Simulation summary

Within DFT-PBE, NaRbTe (space group No. 129) is found to have a magnetic moment per atom of 0.00 Bohr magnetons per atom.